When Rb₂SiH₆ [Fm3̄m, cubic] (-2% biaxial strain in the (111) plane) is calculated with HSE06 hybrid DFT, the theoretical E_g (direct) is 3.632 eV, the reciprocal of the direction-averaged inverse hole effective mass is 1.396 m0, the E(ε) − E(0) is 1.548 meV/atom and the average in-plane normal stress (+ tensile, − compressive) is -0.751 GPa. We ran HSEsol on HfZrO4 [Pm] and found that its theoretical E_g (direct) is 5.535 eV, its modulus of rigidity (Hill average) is 99.15 GPa, its aggregate Young's modulus Y (VRH) is 263.7 GPa, its Hill-averaged Poisson ratio is 0.330, its polycrystalline P-wave velocity is 6.816 km s⁻¹ and its isotropic aggregate V_S is 3.434 km s⁻¹.